Computed values

r2SCAN+SOC gives Ag1 Sc1 Zn4 (P6_3mc) (remark: doubtful: it includes the strain energy of another functional's geometry) an energy of mixing from ScZn2 and AgZn2 in the P63/mmc structure of -7.374 meV/atom.
PBEsol gives Ag3 Sc1 Zn8 (P3m1) (remark: doubtful) an energy of mixing from ScZn2 and AgZn2 in the P63/mmc structure of -15.98 meV/atom.